Computed values

crystal & symmetry & system & functional & remark & work function Φ [eV] \\
\hline
(110)-oriented Hf3SiC surface & Cmcm & film 9.7 angstroms in thickness & BEEF-vdW & - & 3.79 \\
Mg3Ir2Cu & Cmmm & (100) surface, 8.6 Å film & r2SCAN meta-GGA & - & 3.79 \\
Ti2VMo2 intermetallic & R-3m & (0001) surface, film 18.0 angstroms in thickness & DFT (PBEsol) & - & 3.59 \\
Hf5Pd3 intermetallic & P4/mmm & (110) surface, film 11.4 angstroms in thickness & r2SCAN meta-GGA & - & 3.85 \\
HfCo6Ga5 intermetallic & Cmmm & (010) surface, film 18.3 angstroms in thickness & DFT (PBEsol) & - & 5.02 \\
MoCu intermetallic & P4/mmm & (110) surface, film 7.2 angstroms in thickness & r2SCAN+rVV10 & - & 4.34 \\
SrSn2Ge2 (strontium tin germanide) & P-3m1 & (11-20) surface, film 9.6 angstroms in thickness & HSE06 hybrid DFT & - & 3.80 \\
(100)-oriented Y5CS5 surface & C2/m & film 17.2 angstroms in thickness & DFT (PBEsol) & - & 3.45 \\
Ni3P & Cmcm & (001) surface, 16.4 Å film & HSE06 hybrid DFT & - & 4.20 \\
EuIn4 intermetallic & - & slab model of the (110) surface, approximately 9 Å thick, with Sn on the outermost In sites & HSE06 hybrid DFT & - & 3.80 \\
KIrF6 (potassium iridium fluoride) & R-3m & (11-20) surface, film 3.8 angstroms in thickness & DFT (PBEsol) & - & 6.68 \\
ScTeI & P3m1 & two-dimensional crystal, N = 4 layers & r2SCAN+D3(BJ) & doubtful & 3.62 \\
Nb2Ir2In intermetallic & P4/mbm & (101) surface, film 9.6 angstroms in thickness & DFT (PBEsol) & - & 4.09 \\
(10-10)-oriented Nb6C5N surface & P-31m & film 9.2 angstroms in thickness & DFT (PBEsol) & - & 4.18 \\
MgTi2Mo intermetallic & P4/mmm & (110) surface, film 9.1 angstroms in thickness & optPBE-vdW & - & 4.39 \\
BaCuSi (barium copper silicide) & P-6m2 & (11-20) surface, film 10.3 angstroms in thickness & r2SCAN+SOC & - & 2.82 \\
MoIrAl intermetallic & - & slab model of the (001) surface, approximately 11 Å in thickness, {10-10}-oriented in the parent hexagonal frame, germanium in place of the outermost aluminum & r2SCAN meta-GGA & - & 5.11 \\
(11-20)-oriented ordered Hf0.75Ti0.25As surface & P3m1 & film 7.4 angstroms in thickness & HSE06 hybrid DFT & - & 4.14 \\
CrMn3Te8 (chromium manganese telluride) & R-3m & two-dimensional crystal, 1L & HSE03 & doubtful: this k-mesh is coarse for a metal & 5.03 \\
YAu2Al2 & I4/mmm & (100) surface, 8.2 Å film & r2SCAN+D3(BJ) & - & 4.27 \\
Pd4P (palladium phosphide) & I4_1/a & (110) surface, film 7.2 angstroms in thickness & HSE06 hybrid DFT & - & 4.77 \\
Zr3Fe2Rh intermetallic & - & slab model of the (110) surface, ~9 Å slab cut parallel to the {110} planes of the cubic parent structure & HSE12 & doubtful & 4.02 \\
(11-20)-oriented Y4SnC2Bi surface & P-6m2 & film 5.4 angstroms in thickness & r2SCAN meta-GGA & - & 2.73 \\
La5IrGa2 intermetallic & Pbam & (100) surface, film 7.9 angstroms in thickness & DFT (PBEsol) & - & 2.62 \\